| Crystal | System | Theory | d_NN(Li–Se) at q = -1 [Å] | Magnitude of the Li displacement from its lattice site for defect charge -1 [Å] |
|---|---|---|---|---|
| rock salt lead selenide | Li-on-Pb substitution (Li_Pb) | HSE06 hybrid DFT | 2.94 | 0.05 |